Formula & Case & Theory & Remark & ΔE$_{seg}$ (bulk Ru substitutional reference, negative = exothermic segregation) [eV] \\
\hline
Sn at the (11-24)[1-100] symmetric tilt grain boundary in hcp Ru & substituting for Ru 1.8 Å from the boundary plane, one solute atom per 0.65 nm² & r²SCAN & this method missed its lab check & -0.59 \\